First-principles data

We ran EAM (force field) on CoNiCu2 in Pmm2 and found that its lowest optical phonon at the zone centre (negative if imaginary) is 63.22 cm⁻¹.
We ran MACE-MPA-0 (machine-learned potential) on W3MoO12 in P4 (+1.5% biaxial strain in the (001) plane, other dimensions held) and found that its lowest optical phonon at the zone centre (negative if imaginary) is -169.1 cm⁻¹.
When magnesite (MgCO3) in R-3c is calculated with MACE-MPA-0 (machine-learned potential), the lowest optical phonon at the zone centre (negative if imaginary) is 190.3 cm⁻¹.
We ran MACE-MPA-0 (machine-learned potential) on rhombohedral TaNbMn2Ru4 in R-3m and found that its lowest optical phonon at the zone centre (negative if imaginary) is 103.3 cm⁻¹.
We ran DFT-PBEsol on trigonal K2PtC2 in P-3m1 and found that its lowest optical phonon at the zone centre (negative if imaginary) is 54.40 cm⁻¹.
We ran DFT-PBEsol on GeSi5N8 in I-4 and found that its lowest optical phonon at the zone centre (negative if imaginary) is 219.2 cm⁻¹, its mean electronic relative permittivity is 4.887, its long-wavelength refractive index (mean over directions) is 2.211 and its birefringence (extraordinary less ordinary index) is 0.000.
We ran GFN1-xTB (tight binding) on trigonal Ge5Si3 in P3m1 (under biaxial strain of +1.5% in the (0001) plane) and found that its lowest optical phonon at the zone centre (negative if imaginary) is 48.16 cm⁻¹.
We ran MACE-MPA-0+D3(BJ) (machine-learned potential) on CdHgSSe in R3m and found that its lowest optical phonon at the zone centre (negative if imaginary) is 25.06 cm⁻¹.
We ran PET-MAD-S 1.6 (machine-learned potential) on monoclinic PdHgP4 in Pc and found that its lowest optical phonon at the zone centre (negative if imaginary) is 43.57 cm⁻¹.
When a 2D slab of PtO2 (biaxially strained in plane by -1.6%) is calculated with PW91, the lowest optical phonon at the zone centre (negative if imaginary) is 489.0 cm⁻¹.
When rhombohedral B2NP in R3m is calculated with PET-MAD-S 1.6 (machine-learned potential), the lowest optical phonon at the zone centre (negative if imaginary) is 309.3 cm⁻¹.
We ran PET-OMat-S (machine-learned potential) on orthorhombic InAlAsSb in Pmm2 (keeping the InAlPSb lattice) and found that its lowest optical phonon at the zone centre (negative if imaginary) is 49.86 cm⁻¹.
When Ta2NbN3 in P-3m1 is calculated with PET-OMat-S (machine-learned potential), the lowest optical phonon at the zone centre (negative if imaginary) is 68.68 cm⁻¹.
We ran DFT (LDA) on trigonal TiSnSe4 in P-3m1 and found that its lowest optical phonon at the zone centre (negative if imaginary) is 26.31 cm⁻¹.
When tetragonal TiRu2Ag in P4/mmm is calculated with PET-MAD-S 1.6 (machine-learned potential), the lowest optical phonon at the zone centre (negative if imaginary) is 114.3 cm⁻¹.
When CsLiClBr in R3m is calculated with PET-OMat-S+D3(BJ) (machine-learned potential), the lowest optical phonon at the zone centre (negative if imaginary) is 51.55 cm⁻¹.